* monoclinic ordered Sr0.5Ca0.5Cd2Se3 (space group C2, monoclinic): HSE06 calculated bandgap 1.72 eV
* tetragonal Ir2Rh (space group I4/mmm, tetragonal), same cell size and shape as RhCu2: HSE06 calculated bandgap 0.00 eV
* tetragonal MgRb2GeTe4 (space group I-42m, tetragonal), biaxially strained by -0.8% in the (100) plane: HSE06 calculated bandgap 1.61 eV
* Sr2CdC3N6 (space group C2/m): r²SCAN electron effective mass m* 0.72 m_0
* tetragonal SnY2N2 (space group I4/mmm, tetragonal): HISS+SOC N(E) within ~0.2 eV of E_F 0.112 states/eV per atom
* Y2PtPdP2 (space group P-6m2): PET-OMat-S (machine-learned potential) B_0 119 GPa
* InAl4P4As (space group R3m): BEEF-vdW electron effective mass m* 0.36 m_0
* orthorhombic AlCo3Mn2 (space group Cmmm, orthorhombic), biaxially strained by +0.75% in the (100) plane: WC magnetization M 1.34 μB/atom
* cubic BiNa2Cs (space group Fm-3m, cubic), same cell size and shape as CsNa2Sb: HSE06 calculated bandgap 0.70 eV
* CdPb2S3 (space group Immm): TASK calculated minimum direct band gap 2.316 eV
* tetragonal ZnAgNi2 (space group P4/mmm, tetragonal): r²SCAN lowest optical phonon frequency at Γ (imaginary shown as negative) 131.2 cm-1
* orthorhombic Rh2TaB4 (space group Immm, orthorhombic), -0.75% uniaxial deformation along [001]: SevenNet-0 (machine-learned potential) (remark: doubtful: it relaxed to a cell whose proportions differ from the given one's by over 8%) lowest optical phonon frequency at Γ (imaginary shown as negative) -171.1 cm-1